At the r2SCAN level, the (011) surface of FeSi [Pnma] shows a work function Φ of 4.5 eV.

According to r2SCAN, Ti₂₄Nb₂₅Ge₂₃ [Pm] has a bulk modulus K of 155 GPa.

At the r2SCAN level, the (111) facet of CaIrIn₄ [Pmma] shows a work function Φ of 3.8 eV.

At the r2SCAN level, FeSn₄ [P4/mmm] shows a theoretical density of 7.29 g/cm³, an energy relative to competing phases of 136 meV/atom, a cohesive energy (E_coh) of 3.41 eV atom⁻¹ and a DOS at the Fermi level of 0.35 per eV per atom.

At the r2SCAN level, the (101̄2) facet of Sc₅Zr₅N₄ [P3̄m1] shows a work function Φ of 3.2 eV.

According to the study of a defect (r²SCAN+rVV10, along one configuration coordinate), As_Se in Se₂S₇ [P3₁] has an acceptor emission bandwidth at RT of 0.23 eV and a defect electron-phonon coupling strength (Huang-Rhys S) of 7.1.

At the r²SCAN+rVV10 level, Sr2CaAs4 [Fdd2] shows a computed E_gap of 0.7 eV.

According to r2SCAN, neutral V_Ag in KNa₂Cu₂AgAs₂ [C2/m] (Ag-rich regime) has an energy of formation of 0.9 eV.

At the r²SCAN+U, at the ground state's structure level, cubic yttrium oxide [Ia3̄] shows an estimated E_C − E_5d(Ce³⁺) of 0.72 eV.

According to HSE06, LaZnSbO [P4/nmm] has a computed E_gap of 0.6 eV.

According to r2SCAN, Ta₃Sn₂C₂ [R3̄m] has a ΔE_f of -0.3 eV atom⁻¹.

At the HSE06 level, K₃Cu₃As₂S₆ [R32] shows a computed smallest valence-to-conduction band separation at the same k-point of 2.98 eV, a theoretical density of 2.24 g/cm³ and an energy relative to competing phases of 109 meV/atom.

At the r2SCAN level, WNi₃ [I4/mmm] shows a magnetization M of 0.0 μB/atom.

According to r2SCAN, Na₃Bi₂O₆ [C2] has a theoretical density of 5.94 g/cm³, an energy relative to competing phases of 43 meV/atom and a cohesive energy (E_coh) of 3.63 eV atom⁻¹.

According to r2SCAN, EuZr₆WO₁₆ [P1] (remark: the magnetic order is undecided) has a largest site-resolved magnetic moment of 6.30 μ_B, a saturation magnetization of 0.28 T and an energetic preference for ferromagnetism over the lowest-lying alternative ordering of 0.0 meV per magnetic atom.

According to r2SCAN, the (001) facet of NiPd₂Pt₂ [I4/mmm] has a surface energy γ of 1.8 J/m2.

According to r2SCAN, RaLa₉Ge₂S₈ [P4/nmm] has a mean atomic volume of 28 Å3/atom.

According to HSE06, natisite-type Na₂TiGeO₅ has a computed smallest valence-to-conduction band separation at the same k-point of 5.56 eV, a computed band gap including spin-orbit coupling of 5.37 eV, a theoretical density of 3.59 g/cm³ and an energy relative to competing phases of -19 meV/atom. Experiment gives it a density of 3.56 g/cm³ (single crystal, X-ray density, X-ray diffraction).

At the HSE06 level, double perovskite Ba₂YSbO₆ [Fm3̄m] shows a computed smallest valence-to-conduction band separation at the same k-point of 5.73 eV.

At the PBEsol level, the (10-11) surface of Li2MgNi2 [R-3m] (no spin) shows a surface energy γ of 0.7 J/m2.

At the HSE06 level, LiAlTeSe [Pna2₁] shows a computed E_gap of 3.6 eV.

At the r2SCAN level, Mn₃Zn₂N [P4₁32] shows a bulk modulus K of 99 GPa.

At the r²SCAN+U level, Mo7Si15O41(BO3)(PO4) [P1] shows a theoretical density of 3.68 g/cm³.

According to DD-r²SCANH with spin-orbit coupling, ZrPtSn [F-43m] has a computed E_gap of 1.2 eV.

At the r2SCAN level, the (100) facet of Ca₂LaMoO₅N [P2₁] shows an ionization potential (IP) of 5.6 eV.

According to r2SCAN, La₇Rh₆ [P6₃/m] has a magnetization M of 0.0 μB/atom.

At the r2SCAN level, FeGa [C2/m] shows a magnetization M of 0.0 μB/atom.

At the HSE06 level, Mg₁₄GeTe₁₆ [I4̄2m] shows a computed E_gap of 1.1 eV.

At the r2SCAN level, neutral V_Ni in NiHf₆Te₈ [R3̄] (Ni-rich regime) shows an energy of formation of 0.7 eV.

According to r²SCAN+rVV10, the (110) facet of lead selenate (PbSeO₄) [C2/c] has an ionization potential (IP) of 6.7 eV.

At the r2SCAN level, Hf₄AsN₄Te [Pmmm] shows a rigidity modulus of 58 GPa and a Young's modulus of 151 GPa.

According to r2SCAN, RbSbS₃ [P2₁] has a bulk modulus K of 15 GPa.